DFT results

When sodium iron phosphate (NaFePO4) (P2_1/c) is calculated with r2SCAN+U, the formation energy is -2.27 eV per atom.